Simulation summary

CsZn4SbO7 (space group P63mc)
functional: r2SCAN+rVV10
net moment: 0.00 μB per atom

Fe2ScF9 (space group P-3m1, No. 164)
functional: r2SCAN+U
volume: 15.0 Å³ per atom

ZnS2O7 (space group P21)
functional: DFT-r2SCAN
density: 3.03 g/cm³
energy above competing phases: -48 meV/atom
cohesive energy: 4.16 eV/atom

Li5Mn4O10 (space group C2, No. 5)
functional: r2SCAN+U
density: 4.07 g/cm³
energy above competing phases: 63 meV/atom